DFT results

ordered MgSe0.25S0.25Te0.5 in Aem2
functional: HSE06 hybrid DFT
V/N: 29 A^3/atom